Calculated properties

compound & symmetry & case & functional & remark & result \\
\hline
reaction Ru(acac)2(CO)2(g) + 2 SiH4(g) → Ru(s) + 2 SiH3OC(CH3)(CHC(CH3)(O))(g) + CHCOH(g) + 1/2 O2(g) & - & acac: acetylacetonate & optB88-vdW//rev-vdW-DF2 & this method missed its lab check, putting depositions too far uphill & electronic reaction energy 4.03 eV; reaction free energy with each gas at 1 bar (200 °C) 3.49 eV; reaction free energy with each gas at 1 bar (300 °C) 3.36 eV; reaction free energy with each gas at 1 bar (400 °C) 3.23 eV \\
interstitial hydrogen in amorphous indium magnesium zinc oxide (In:Mg:Zn = 3:1:2) & - & average over sites & HISS & a learned potential made the glass; not checked against measurements & transition level below conduction band (+1/-1, counting only the hydride at -1) -0.67 eV \\
a-GaZnO (Ga:Zn = 2:1) & - & O atom (of a hydroxyl; neighbours Ga at 2.00 Å (which has 5 O), Ga at 2.14 Å (5 O), Zn at 2.15 Å (4 O); H at 0.976 Å; 0.98 Å from the defect) at interstitial H (charge -1; as a hydroxyl; nearest metals Ga at 2.5 Å, Zn at 2.6 Å, Ga at 2.7 Å, Zn at 2.7 Å and Zn at 2.9 Å) & r2SCAN meta-GGA & not checked against measurements; a learned potential made the glass; metals trap two of the electrons; includes a lasting rearrangement of the glass; without the cell's charged background, about 0.2 eV higher per unit of positive charge; with the core hole its sign may differ & initial-state O 1s binding-energy shift (relative to its element's mean in the defect-free film) -0.04 eV; initial-state O 1s binding-energy shift (relative to the same atom without the defect) 0.47 eV \\
quartz-type GeO2 & - & F_O-Y_Ge associate, charge -1, spin 1/2, about C1 symmetry, nucleus: Y with 3 O at 2.06 to 2.09 Å and 1 F at 2.16 Å, part of the defect, 3.11 Å from the atom with the most spin & r2SCAN on HSE06 geometries & this charge is never the stable one; the isotropic part lacks core polarization & isotropic ⁸⁹Y hyperfine coupling a -21.5 MHz; axial ⁸⁹Y hyperfine coupling b (A∥ = a + 2b) -3.03 MHz \\
otherwise hydrogen-terminated 4H-SiC(11-20) surface & - & reaction CH3Cl(g) → CH3* + Cl* (dissociative adsorption; CH3 goes to the C atom and Cl to the Si atom) at two bonded surface atoms (bare Si and bare C), simulation box cross-sectional area: 1.07 nm2 & r2SCAN+rVV10 & - & C-C distance at the transition state (a bond that the reaction forms) 3.25 Å; Cl-Si distance at the transition state (a bond that the reaction forms) 2.22 Å; C-Cl distance at the transition state (a bond that the reaction breaks) 2.27 Å; lower bound on the transition state's imaginary frequency 1003 cm-1 \\
SiO2 on Si(110) & - & O atom (bonded to 2 Si at 1.60 to 1.65 Å with an angle of 159°; 2.9 Å from the defect's centre; 0.4 Å into the amorphous SiO2 from the interface) at interstitial H (charge -1; 1.1 Å into the amorphous SiO2 from the interface) in a stack & PBEsol ΔSCF on HSE06 geometries & atoms' shifts narrowly missed their lab check; one small model of the interface & core-level O 1s binding-energy shift (relative to the same atom without the defect) -0.45 eV; initial-state part of the O 1s shift (relative to the same atom without the defect) -0.43 eV; final-state (screening) part of the O 1s shift (relative to the same atom without the defect) -0.02 eV \\
cubic O3Y2 & Ia-3 & V_Y defect, Y site with 6 O ligands, mean bond length 2.28 Å, net spin moment 3 μB when the charge is +2 and 2 μB when it is +1 & HISS & the spin is unsure; this method missed its lab check & transition level above valence band (+2/+1) 1.31 eV; transition level below conduction band (+2/+1) 5.11 eV \\
Cl diffusion along the Σ13 (510)[001] symmetric tilt grain boundary in fcc Cu & - & - & RPBE & the same calculation in r2SCAN missed its lab check & activation energy including any defect formation (along [001]) 0.93 eV; activation energy including any defect formation (along [1-50]) 1.98 eV; activation energy in the easiest direction minus the bulk's -0.31 eV; activation energy in the easiest direction minus the bulk's, plus the segregation energy -1.78 eV \\